Simulation summary

We ran r2SCAN meta-GGA on the Ag (FCC) Sigma 13 (431) STGB with tilt axis [1̄11] and found that its radius of the largest interstitial hole, to the nearest nucleus is 2.21 Å.

When the Σ75 (7-51)[11-2] symmetric tilt grain boundary in CsCl-type RuAl is calculated with r2SCAN meta-GGA (remark: may depend on the cell's size), the radius of the largest interstitial hole, to the nearest nucleus is 2.27 Å.

When the Σ65 (740)[001] symmetric tilt grain boundary in diamond-cubic Si is calculated with r2SCAN meta-GGA, the radius of the largest interstitial hole, to the nearest nucleus is 2.52 Å.

When the (210) TB in MnP-type NiSi is calculated with r2SCAN meta-GGA, the radius of the largest interstitial hole, to the nearest nucleus is 2.26 Å.

When the Σ5 (210)[001] symmetric tilt grain boundary in rock-salt TiN is calculated with r2SCAN meta-GGA, the radius of the largest interstitial hole, to the nearest nucleus is 2.38 Å.

We ran r2SCAN meta-GGA on the Σ29 (730)[001] symmetric tilt grain boundary in fcc Al and found that its radius of the largest interstitial hole, to the nearest nucleus is 2.37 Å.

When the (112̄6) TB in WC-type MoP is calculated with r2SCAN meta-GGA, the radius of the largest interstitial hole, to the nearest nucleus is 2.17 Å.

When hcp Hf (112̄1)[11̄00] symmetric tilt grain boundary is calculated with r2SCAN meta-GGA, the radius of the largest interstitial hole, to the nearest nucleus is 2.23 Å.

When the asymmetric 67° grain boundary (-4 7 -1)/(1 -6 13) in C11b WSi2 is calculated with r2SCAN meta-GGA, the radius of the largest interstitial hole, to the nearest nucleus is 2.12 Å.

We ran r2SCAN meta-GGA on the Σ3 (110)/(114)[1-10] asymmetric tilt grain boundary in bcc Fe (remark: r2SCAN probably overstates its magnetism; a lower structure may exist) and found that its radius of the largest interstitial hole, to the nearest nucleus is 1.86 Å.

We ran r2SCAN meta-GGA on the Σ11 (332)[1-10] symmetric tilt grain boundary in fcc Ir and found that its radius of the largest interstitial hole, to the nearest nucleus is 2.18 Å.

We ran r2SCAN meta-GGA on the asymmetric 48.2° grain boundary (5 -7 1)/(-1 -1 1) (Σ15) in L12 Al3Lu and found that its radius of the largest interstitial hole, to the nearest nucleus is 2.43 Å.

When the Σ75 (7-51)[11-2] symmetric tilt grain boundary in CsCl-type RhAl is calculated with r2SCAN meta-GGA, the radius of the largest interstitial hole, to the nearest nucleus is 2.24 Å.

When the Σ13 (510)[001] symmetric tilt grain boundary in fluorite CoSi2 is calculated with r2SCAN meta-GGA (remark: may include another fault beside the boundary; a lower structure may exist; may depend on the cell's size), the radius of the largest interstitial hole, to the nearest nucleus is 2.35 Å.

When the Σ51 (772)[1-10] symmetric tilt grain boundary in bcc Ta is calculated with r2SCAN meta-GGA (remark: may depend on the cell's size), the radius of the largest interstitial hole, to the nearest nucleus is 2.19 Å.

When fcc rhodium bicrystal with a Σ3 [11̄0] asymmetric tilt boundary joining (331̄) and (1 1 13) planes is calculated with r2SCAN meta-GGA, the radius of the largest interstitial hole, to the nearest nucleus is 2.07 Å.

We ran r2SCAN meta-GGA on the asymmetric 41.0° grain boundary (1 -11 7)/(3 -3 1) (Σ57) in L12 Al3Sc and found that its radius of the largest interstitial hole, to the nearest nucleus is 2.38 Å.

We ran r2SCAN meta-GGA on an Al-rich APB in CsCl-structure NiAl, boundary plane (1 1 1), APB vector 1/2[1 1̄ 1] and found that its radius of the largest interstitial hole, to the nearest nucleus is 1.67 Å.

We ran r2SCAN meta-GGA on the Σ3 [11̄0] (772̄)_1/(1 1 10)_2 asymmetric tilt boundary in a bcc Nb bicrystal and found that its radius of the largest interstitial hole, to the nearest nucleus is 2.06 Å.

We ran r2SCAN meta-GGA on the Σ13 (510)[001] symmetric tilt grain boundary in diamond-cubic Ge (remark: may depend on the cell's size) and found that its radius of the largest interstitial hole, to the nearest nucleus is 2.89 Å.

When the Σ59 (7-13)[11-2] symmetric tilt grain boundary in CsCl-type IrAl is calculated with r2SCAN meta-GGA, the radius of the largest interstitial hole, to the nearest nucleus is 2.22 Å.

When the (505̄4) TB in WC-type TaN is calculated with r2SCAN meta-GGA (remark: a lower structure may exist), the radius of the largest interstitial hole, to the nearest nucleus is 2.12 Å.

When the Σ13 (510)[001] symmetric tilt grain boundary in rock-salt MgO is calculated with r2SCAN meta-GGA, the radius of the largest interstitial hole, to the nearest nucleus is 2.94 Å.

We ran r2SCAN meta-GGA on hcp Zr (202̄3)[12̄10] symmetric tilt grain boundary (remark: r2SCAN puts another bulk phase lower; may depend on the cell's size) and found that its radius of the largest interstitial hole, to the nearest nucleus is 2.29 Å.